First-principles data

crystal	space group	theory	result
CaLaAlO4	I4mm	r2SCAN	electron density of states mass 0.69 m_e; effective density of conduction states at 300 K 1.4e+19 per cm³; distance to the next conduction band 1.67 eV; hole mass 1.5 m_e; hole density of states mass 3.6 m_e; effective density of valence states at 300 K 1.7e+20 per cm³
Cs4TeO5	I4	r2SCAN	electron density of states mass 0.54 m_e; effective density of conduction states at 300 K 9.9e+18 per cm³; distance to the next conduction band 2.09 eV; hole density of states mass 22 m_e; effective density of valence states at 300 K 2.7e+21 per cm³; distance to the next valence band 0.49 eV
C18H48GeSi4	No. 146	r2SCAN+rVV10	electron density of states mass 1.0 m_e; effective density of conduction states at 300 K 2.6e+19 per cm³; distance to the next conduction band 0.38 eV; hole mass 12 m_e; hole density of states mass 8.9 m_e; effective density of valence states at 300 K 6.7e+20 per cm³
Cs2Ni3S4	No. 194	r2SCAN+rVV10	electron density of states mass 5.6 m_e; effective density of conduction states at 300 K 3.3e+20 per cm³; distance to the next conduction band 0.00 eV; hole mass 2.6 m_e; hole density of states mass 6.8 m_e; effective density of valence states at 300 K 4.4e+20 per cm³
CsFe2Cl6	C2	r2SCAN+U+rVV10	electron density of states mass 9.9 m_e; effective density of conduction states at 300 K 7.8e+20 per cm³; distance to the next conduction band of its spin 0.00 eV; hole mass 19 m_e; hole density of states mass 11 m_e; effective density of valence states at 300 K 8.6e+20 per cm³
Rb2PbNiF6	No. 225	r2SCAN+U	electron density of states mass 5.9 m_e; effective density of conduction states at 300 K 3.6e+20 per cm³; distance to the next conduction band of its spin 0.00 eV; hole mass 1.6 m_e; hole density of states mass 3.1 m_e; effective density of valence states at 300 K 1.4e+20 per cm³
BPS4	P222	r2SCAN+rVV10	electron density of states mass 6.6 m_e; effective density of conduction states at 300 K 4.2e+20 per cm³; distance to the next conduction band 0.03 eV; hole mass 1.7 m_e; hole density of states mass 2.1 m_e; effective density of valence states at 300 K 7.4e+19 per cm³
MnGa2I2Br6	No. 12	r2SCAN+U+rVV10	electron density of states mass 0.67 m_e; effective density of conduction states at 300 K 1.4e+19 per cm³; distance to the next conduction band of its spin 0.40 eV; hole mass 4.0 m_e; hole density of states mass 4.3 m_e; effective density of valence states at 300 K 2.3e+20 per cm³
Na2SnH2F8	C2/m	r2SCAN	electron density of states mass 0.72 m_e; effective density of conduction states at 300 K 1.5e+19 per cm³; distance to the next conduction band 4.50 eV; hole mass 8.6 m_e; hole density of states mass 11 m_e; effective density of valence states at 300 K 8.9e+20 per cm³
CeThTiN4	No. 63	r2SCAN	electron density of states mass 2.1 m_e; effective density of conduction states at 300 K 7.5e+19 per cm³; distance to the next conduction band 0.00 eV; hole mass 0.38 m_e; hole density of states mass 0.95 m_e; effective density of valence states at 300 K 2.3e+19 per cm³
RbCaAlTe3	No. 63	r2SCAN+rVV10	electron density of states mass 0.47 m_e; effective density of conduction states at 300 K 8.1e+18 per cm³; distance to the next conduction band 0.27 eV; hole mass 0.71 m_e; hole density of states mass 2.0 m_e; effective density of valence states at 300 K 6.9e+19 per cm³
C12H12N2O16Yb2	No. 2	r2SCAN+rVV10	electron density of states mass 25 m_e; effective density of conduction states at 300 K 3.2e+21 per cm³; distance to the next conduction band of its spin 2.75 eV; hole mass 9.5 m_e; hole density of states mass 9.1 m_e; effective density of valence states at 300 K 6.9e+20 per cm³
C4H4AgN3O2	No. 29	r2SCAN+rVV10	electron density of states mass 13 m_e; effective density of conduction states at 300 K 1.1e+21 per cm³; distance to the next conduction band 0.00 eV; hole mass 23 m_e; hole density of states mass 16 m_e; effective density of valence states at 300 K 1.7e+21 per cm³
Bi13O20	No. 197	r2SCAN	electron density of states mass 3.2 m_e; effective density of conduction states at 300 K 1.4e+20 per cm³; distance to the next conduction band of its spin 1.41 eV; distance to the conduction bottom of the other spin 1.33 eV; hole mass 15 m_e; hole density of states mass 6.8 m_e
Ge3(PO4)F3	No. 146	r2SCAN	electron density of states mass 2.8 m_e; effective density of conduction states at 300 K 1.2e+20 per cm³; distance to the next conduction band 0.54 eV; hole mass 2.8 m_e; hole density of states mass 4.9 m_e; effective density of valence states at 300 K 2.7e+20 per cm³
TlAlO2	R32	r2SCAN	electron density of states mass 3.0 m_e; effective density of conduction states at 300 K 1.3e+20 per cm³; distance to the next conduction band 1.33 eV; hole mass 1.3 m_e; hole density of states mass 1.4 m_e; effective density of valence states at 300 K 4.4e+19 per cm³